| Compound | Symmetry | System | Method | E_f [eV] |
|---|---|---|---|---|
| MgLaGa | P31m | neutral magnesium antisite on the lanthanum site (Mg(La)), 27 atoms per supercell, pure elements as reference | DFT (PBEsol) | 1.08 |